## gaseous Ti(SH)2⁺, doublet, cation of: bis(sulfanyl)titanium
ωB97X-D3(BJ) results
Ti-S distance (center to ligand): 2.218 Å
S-Ti-S angle: 116 degrees